[r²SCAN] Y2ScAu2 (#127), neutral interstitial oxygen, relative to the pure elements, supercell of 30 atoms: formation energy E_f = -6.32 eV
[r2SCAN+SOC] WAl5 (#182), aluminum-site molybdenum (site 3 of 3), 1/30 substitution (remark: doubtful: it includes the strain energy of another functional's geometry): substitution energy = 0.67 eV
[AM05] Y9Al3S2O (P-3m1) (remark: doubtful: it includes the strain energy of another functional's geometry): ΔHf = -1.01 eV per atom
[B1WC] NaAgF6 (#148), sodium-site magnesium, 1/4 substitution: calculated widest band gap in the vicinity of the Fermi level = 1.462 eV, calculated electronic gap between occupied and empty levels = 0.309 eV, total spin moment ms of the cell = 1 μ_B, maximum site-projected spin moment = 0.149 μ_B
[AM05] Ag2MnSnS4 (#121): average DOS within approximately ±0.4 eV of the Fermi level = 0.143 states/eV per atom, spin polarization near EF = 45.64 %, maximum site-projected spin moment = 4.171 μ_B
[GGA-PBEsol] PtPdNi4 (#216), neutral nickel-site vacancy, 24 atoms/cell: average DOS within approximately ±0.4 eV of the Fermi level = 1.670 states/eV per atom, spin polarization near EF = -57.75 %, total spin moment ms of the cell = 12.26 μ_B, maximum site-projected spin moment = 0.750 μ_B
[BLYP] (010)-oriented rubidium metavanadate surface (#57), film 5.7 angstroms in thickness: ionization potential = 5.75 eV
[PET-OMAD-S (machine-learned potential)] Zr2Pt4S6AsSe5 (Cm), close pair (remark: doubtful: it includes the strain energy of another functional's geometry): binding energy Eb of the defect pair (negative for attraction) = -0.057 eV
[DFT-LDA] Ti5O2 (C2/c), (001) surface, 10.7 Å film: calculated electronic band gap = 0.00 eV
[r²SCAN] Zr2Co2Sn (Cmmm), (100) surface, 3.9 Å film: E_surf = 1.86 J m⁻²
[GGA-PBEsol] LiNbTe2 (#194), neutral tellurium antisite on the lithium site, relative to the pure elements, supercell of 32 atoms: formation energy E_f = 4.37 eV
[r²SCAN] CaNi4Sn2 (I4/mcm): calculated electronic band gap = 0.00 eV
[DFT-LDA] (100)-oriented Ta2PtPd4 surface (#12), film 4.4 angstroms in thickness (remark: doubtful): average DOS within approximately ±0.2 eV of the Fermi level = 0.663 states/eV per atom
[r²SCAN] (001)-oriented Ca2MgO3 surface (#71), film 14.6 angstroms in thickness: E_surf = 1.60 J m⁻²
[DFT-LDA] (110)-oriented Ba2AuP surface (#225), film 13.8 angstroms in thickness (remark: doubtful: it includes the strain energy of another functional's geometry): E_surf = 0.63 J m⁻²
[GGA-PBEsol] Ga13N2 (#166): K0 = 71 GPa
[GGA-PBEsol] (100)-oriented Ta4Mo surface (#87), film 7.3 angstroms in thickness: average DOS within approximately ±0.2 eV of the Fermi level = 0.990 states/eV per atom
[PET-OMAD-S (machine-learned potential)] Au5Zn2 (C2/c): volume = 16.1 Å³ per atom
[vdW-DF3-opt2] Ti2Pt3 (Cmcm), (010) surface, 9.5 Å film (remark: doubtful: it includes the strain energy of another functional's geometry): E_surf = 1.85 J m⁻²
[GGA-PBEsol] Fe3Sn (#194), iron-site gallium, 1/18 substitution: average DOS within approximately ±0.4 eV of the Fermi level = 0.829 states/eV per atom, spin polarization near EF = -26.51 %, total spin moment ms of the cell = 37.19 μ_B, maximum site-projected spin moment = 2.318 μ_B
[GGA-PBEsol] Pt2NiAl3 (#123): elastic stiffness c33 = 213.4 GPa, elastic stiffness c44 = 98.81 GPa, Voigt-Reuss-Hill Poisson ratio ν_VRH = 0.396
[PET-OMat-S (machine-learned potential)] Pt2NiIn4 (#166): Hill-averaged shear modulus GH = 21.52 GPa, Young's modulus (Voigt–Reuss–Hill average) = 59.72 GPa, elastic stiffness c11 = 103.0 GPa, elastic stiffness c12 = 72.43 GPa, elastic stiffness c13 = 82.20 GPa, elastic stiffness c33 = 132.4 GPa
[HISS] Ba3Pt7Sn2 (C2/m), neutral Ba vacancy (20-fold site), 36-atom cell: average DOS within approximately ±0.4 eV of the Fermi level = 0.298 states/eV per atom
[r²SCAN] Y4Si3Ge3 (#8): average DOS within approximately ±0.4 eV of the Fermi level = 0.321 states/eV per atom, mixing enthalpy with respect to Immm Y2Ge3 and Immm Y2Si3 = 0.732 meV atom⁻¹
[HSE] (110)-oriented IrPtSi surface (#216), film 9.9 angstroms in thickness (remark: doubtful: it includes the strain energy of another functional's geometry): E_surf = 2.25 J m⁻²
[HISS] (100)-oriented Cu2InAlTe4 surface (#121), film 12.2 angstroms in thickness: ionization potential = 5.21 eV
[HSE] Mg4CdZnO6 (C2/m), neutral Zn vacancy, 48-atom cell: calculated widest band gap in the vicinity of the Fermi level = 3.754 eV, calculated electronic gap between occupied and empty levels = 0.194 eV, total spin moment ms of the cell = 2 μ_B, maximum site-projected spin moment = 0.365 μ_B
[DFT-LDA] TiRhGe (#194): calculated electronic band gap = 0.00 eV
[r²SCAN] (10-10)-oriented YNi2In surface (#194), film 7.5 angstroms in thickness: work function = 3.56 eV
[EAM (force field)] WFePt2 (#123): elastic stiffness c44 = 69.51 GPa, Voigt-Reuss-Hill Poisson ratio ν_VRH = 0.383, polycrystalline longitudinal sound velocity = 3.846 km/s, transverse acoustic velocity vT in polycrystalline form = 1.675 km/s, Debye temperature ΘD from the average sound velocity = 230.1 K
[r²SCAN] triclinic CaGe2O5, germanium-site rhodium (site 1 of 3), 1/8 substitution: total spin moment ms of the cell = 1 μ_B, maximum site-projected spin moment = 0.491 μ_B
[BEEF-vdW] SiBiTe3 (#162): volume = 37.1 Å³ per atom